Computed values

* Pt3Mg (space group I4/mmm): r²SCAN Pt 5d partial density of states at the Fermi level per eV per Pt atom 0.87
* HfTi2Bi (space group P4/mmm): r²SCAN Hf 5d partial density of states at the Fermi level per eV per Hf atom 0.54, Ti 3d partial density of states at the Fermi level per eV per Ti atom 1.17, Bi 6s partial density of states at the Fermi level per eV per Bi atom 0.007, Bi 6p partial density of states at the Fermi level per eV per Bi atom 0.10
* In3Mo2Ti4C3 (space group C2/c): r²SCAN Ti 3d partial density of states at the Fermi level per eV per Ti atom 0.66, Mo 4d partial density of states at the Fermi level per eV per Mo atom 0.73, In 5s partial density of states at the Fermi level per eV per In atom 0.012, In 5p partial density of states at the Fermi level per eV per In atom 0.13, C 2p partial density of states at the Fermi level per eV per C atom 0.054
* Cu3RhLa2Ge4 (space group P-4m2): r²SCAN La 5d partial density of states at the Fermi level per eV per La atom 0.69, La 4f partial density of states at the Fermi level per eV per La atom 0.10, Rh 4d partial density of states at the Fermi level per eV per Rh atom 1.10, Cu 3d partial density of states at the Fermi level per eV per Cu atom 0.15, Ge 4s partial density of states at the Fermi level per eV per Ge atom 0.061, Ge 4p partial density of states at the Fermi level per eV per Ge atom 0.42